Simulation summary

Calculations on the (010) Fe3Co surface in Cmmm (4.0 Å thick) with DFT-PBEsol yield a surface energy of 2.69 J/m2. Calculations on a neutral Co-on-Al antisite in CoCuAl4 in P4/mmm (24-atom cell, from the pure elements) with MACE-MPA-0 (machine-learned potential) yield a formation energy of 0.14 eV.